Calculated properties

Within PBEsol, SiC: 4H-SiC with 1 C and 2 N added, structure b7c0a2 is found to have an energy from the start of 0.63 eV.